Simulation summary

Within r2SCAN+rVV10, polar orthorhombic (Pca21) Hf0.5Zr0.5O2 with N on 6.25% of the anion sites and compensating vacancies on 3.12% of the O sites (fully relaxed, one Hf16Zr16O58N4 special quasirandom structure (SQS), single-domain, x_1 along the long axis and x_3 along P, with P referenced to fluorite) (remark: not checked against measurements) is found to have a 31 component of the piezoelectric stress tensor e of 0.09 C m⁻², a 32 component of the piezoelectric stress tensor e of -1.09 C m⁻², a 15 component of the piezoelectric stress tensor e of -0.02 C m⁻² and a 24 component of the piezoelectric stress tensor e of 1.00 C m⁻².
a bilayer of MoSSe (Se-Mo-S from the bottom) on MoSe2 in AbA CbC stacking (sites lettered from the bottom, anions in capitals, strained to a common lattice) was studied in rev-vdW-DF2 with spin-orbit coupling (remark: not checked against measurements), where its VBM at Γ relative to the vacuum level above equals -6.077 eV, its contribution of layer 1 from the bottom to the valence band maximum equals 22 %, its contribution of layer 2 from the bottom to the valence band maximum equals 78 %, its energy of the conduction band bottom at 0.55 of the Γ-to-K line with the top-side vacuum level set to zero equals -4.841 eV, its layer 1 contribution to the CBM (layers counted from the bottom) equals 67 % and its layer 2 contribution to the CBM (layers counted from the bottom) equals 33 %.
an adlayer of atomic Cl on Co/Si-terminated CoSi(100) (1.17 nm² cell) was studied in RPBE//rev-vdW-DF2 (remark: not checked against measurements; the surface itself rearranges; at best metastable in rev-vdW-DF2; lies above a mixture of thinner and denser layers in rev-vdW-DF2; may be far too high, as forms that rebuild the surface were set aside), where its mean energy of formation per adsorbate from Cl2(g) at 11.9 per nm² equals -0.71 eV.
the gas-phase reaction Hf(CH3O)(MeCp)2(CH3) + B(OH)(OSiH3)2 → Hf(OB(OSiH3)2)(MeCp)2(CH3) + CH3OH (second reactant: a molecular model of boron's hydroxyl; surface modeled: silica) was studied in PBE0-D3(BJ)//ωB97X-D3(BJ) (remark: not checked against measurements), where its 298 K activation enthalpy for the singlet channel measured from the separated-reactant asymptote equals -6.1 kJ/mol.
The ligand transfer F* + Si(CH3)4 → CH3* + SiF(CH3)3, which hands CH3 to a top Hf atom (originally bonded to 5 F and 3 O) on fluorinated m-HfO2(-111), F areal density 18.3 × 10¹⁴ cm⁻² (in-plane supercell area: 1.31 nm2) was studied in HSE06-D3(BJ)//r2SCAN+rVV10 (remark: not checked against measurements; the starting site has a lower form; the surface is metastable, as it has a lower form), where its adsorption energy of the reactant in the initial state, negative when bound equals -0.48 eV and its E_rxn for the most stable form of the surface found, isolated reactants to isolated products equals 0.65 eV.
C15 LaOs2 [Fd-3m] (structure optimized with r2SCAN) was studied in LAK, where its specific Sharvin conductance, (001) plane equals 0.697 ×10¹⁵ S/m², its specific Sharvin conductance, (110) plane equals 0.706 ×10¹⁵ S/m² and its specific Sharvin conductance, (111) plane equals 0.715 ×10¹⁵ S/m².
Within transition-state theory on RPBE//r2SCAN+rVV10, the reaction AsH3(g) → AsH2* + H* (dissociative adsorption) at the two atoms of one dimer (bare Si and bare Si) on clean Si(001)-2×1 at an in-plane strain of −1.5% (2.29 nm² simulation cell) (remark: r2SCAN+rVV10 missed its lab check on barriers) is found to have a log₁₀ of the first-order rate constant for reaction from the adsorbed state, in s⁻¹, at 800 °C of 10.4 and a log₁₀ of the first-order rate constant for reaction from the adsorbed state, in s⁻¹, at 1000 °C of 10.8.
gaseous ZnO⁺ (doublet, cation of: zinc monoxide) was studied in ωB97X-D3(BJ), where its Hirshfeld charge q(Zn) equals 1.13 e, its Hirshfeld charge q(O) equals -0.13 e, its Hirshfeld spin population ρ_spin(Zn) equals -0.04 and its Hirshfeld spin population ρ_spin(O) equals 1.03.
the perovskite polymorph of BaZrO3 (coherently strained (110) film, biaxial ε∥ = 0%, C2/c symmetry, referred to pseudocubic axes with b ≥ a) was studied in r2SCAN+rVV10 (remark: this method missed its lab check; its symmetry isn't settled; r2SCAN+rVV10 missed a lab check of how strain shifts anatase's soft mode), where its frequency of the soft mode polarized along a equals 112 1/cm, its frequency of the b-polarised soft phonon equals 114 1/cm, its soft-mode wavenumber along c equals 112 1/cm, its soft-mode fraction of the ionic dielectric constant along a equals 0.13, its soft-mode share of the b-axis lattice permittivity equals 0.50 and its soft-mode dielectric strength normalised to the sum over all polar phonons (E ∥ c) equals 0.39.
A surface Si atom (bonded to 4 N, and to O of the adsorbate; 1.7 Å below the adsorbate-free surface's top heavy atom) beside intact adsorbed butanal on amorphous Si3N4 surface with 4.3 NH2 and 4.3 NH groups per nm² (adsorbed at an areal density of 0.86/nm²) was studied in PBEsol ΔSCF on r2SCAN+rVV10 geometries (remark: its lab check passed, but had no case like this; one small patch, and a learned potential made the glass; the surface is metastable, as it has a lower form; at best metastable, as a reacted form is lower), where its Si 2p3/2 core ionization energy (relative to the vacuum level of the surface with no adsorbate, calibrated using one experimental peak) equals 105.30 eV and its EB(Si 2p3/2) − EB(substrate Si 2p3/2) equals 0.19 eV.
The reaction AsH3(g) → AsH2* + H* (dissociative adsorption; AsH2 goes to the Ge atom and H to the Si atom) at the two atoms of one dimer (bare Si and bare Ge) on clean Si0.5Ge0.5(001)-(2×1) with ain-plane = a_Si (ε = −2.0%) (2.36 nm² simulation cell) was studied in transition-state theory on r2SCAN+rVV10 (remark: this method missed its lab check on barriers; a higher saddle may lie on the way; one random arrangement of the alloy), where its base-10 logarithm of the per-site rate (s⁻¹, per free site) of barrier crossing from the gas at 1 Torr and 400 °C equals 2.0, its base-10 logarithm of the per-site rate (s⁻¹, per free site) of barrier crossing from the gas at 1 Torr and 600 °C equals 2.3, its base-10 logarithm of the per-site rate (s⁻¹, per free site) of barrier crossing from the gas at 1 Torr and 800 °C equals 2.6 and its base-10 logarithm of the per-site rate (s⁻¹, per free site) of barrier crossing from the gas at 1 Torr and 1000 °C equals 2.8.
the aqueous equilibrium [CrCl4(H2O)2]⁻ + Cl⁻ ⇌ [CrCl5(H2O)]²⁻ + H2O was studied in r2SCAN-D4/SMD//B3LYP-D4 with no outer waters (remark: the same calculation in ωB97M-V/SMD missed its lab check; the method's mean absolute error on like measurements is 8.8 log units), where its log10 of the association constant at 25 °C equals 0.5.
A self-supporting film (orientation (111), thickness 0.54 nm) of RhSi [P2_13] (8 atomic planes, top and bottom surfaces differ, upper one terminated by Rh and cut 0.81 Å above the nearest underlying Si plane) was studied in r²SCAN, where its density of states at the Fermi level equals 0.723 states/(eV atom).
gaseous HOBr (name: hypobromous acid) was studied in B2GP-PLYP-D3(BJ)//ωB97X-D3(BJ) (remark: not checked against measurements), where its vertical ionization energy equals 10.56 eV, its adiabatic ionization potential equals 10.45 eV, its vertical EA equals 0.20 eV, its adiabatic electron affinity for forming the anion as weakly bound fragments equals 1.91 eV and its vertical electron detachment energy of the weakly bound anionic fragment complex equals 3.94 eV.
Within GGA-PBEsol, an adsorbed titanium cluster of 5 atoms on single-layer WS2 (lowest total energy among the structures sampled, no cluster-surface reaction) (remark: the same calculation in r2SCAN+rVV10 missed its lab check; rests on an intact structure that is metastable against reacting with the surface) is found to have a binding energy per atom relative to isolated adatoms (positive = bound) of 1.70 eV, an energy cost of splitting off one atom as an isolated adatom of 2.20 eV, an energy per metal atom referenced to the bulk phase of the metal of 1.62 eV, a per-atom atomization energy of the supported cluster, to free atoms and the bare surface of 4.20 eV and a binding energy relative to separate adsorbed clusters of 3 and 2 atoms (positive if bound) of 1.70 eV.
the gas-phase dissociation InH2Ph → InHPh + H was studied in CCSD(T)//ωB97X-D3(BJ) (remark: not checked against measurements), where its D_0 equals 3.06 eV.